First-principles data

gallium(III) antimonide (space group F-43m), biaxial tension, ε<sub>xx</sub> = ε<sub>yy</sub>, σ<sub>zz</sub> = 0, z ⊥ (111) by RPBE (remark: not checked against measurements) → ideal biaxial tensile strength σ<sub>id</sub> (first peak in true stress) 7.01 GPa, biaxial ε<sub>eng</sub> at σ<sub>peak</sub> 20 %